First-principles data

When H interstitial in amorphous Ga-Zn-O (Ga:Zn = 1:2) (simulation cell of 156 atoms, sample ID 5) is calculated with HSE06 (relaxed in HSE06) (remark: a learned potential made the glass; not checked against measurements; the RPA puts such levels lower in energy), the (+1/-1) transition level below the conduction band minimum (most stable site for each charge state, hydride only for charge -1) is -0.15 eV and the trap depth below EC of the (+1/-1) level, with the energetically preferred site taken for each charge is -0.04 eV.